Calculated properties

With MACE-MPA-0 (machine-learned potential), we obtain for trigonal AuSbO2 (P3m1) a formation energy per atom of -0.51 eV/atom. Calculations on orthorhombic GaNi5Tb (Pnma) with DFT (PBE) yield a formation energy per atom of -0.39 eV/atom.